Compound & System & Theory & Remark & Hf 4f7/2 relative binding energy (substrate line set to zero) [eV] \\
\hline
monoclinic HfO$_{2}$($\bar{1}$11) hydroxylated to 2.3 bridged and 2.3 terminal OH groups/nm² & surface Hf atom (bonded to 6 O, and to Br of the adsorbate; 1.6 Å below the adsorbate-free surface's top heavy atom; one of 3 alike) beside reacted SiBr4 (split into Br3Si (on Hf and O) and Br (on Hf)), at a coverage of 0.76/nm² & PBEsol ΔSCF on r²SCAN+rVV10 geometries & its lab check passed, but had no case like this; other products may be lower; less sure for a transition metal in a compound & 0.25 \\